DFT results

PBEsol ΔSCF on r²SCAN geometries gives an Al_{Ge}-C_{Ge} pair in α-Ge (at the measured lattice, charge -1, atom: Ge with 3 Ge at 2.44 to 2.47 Å and 1 Al at 2.50 Å, 2.5 Å from the defect) (remark: such values missed their lab check; one k-point can split like atoms by about 0.3 eV) a Ge 2p binding energy shift with respect to the pristine bulk of -0.53 eV.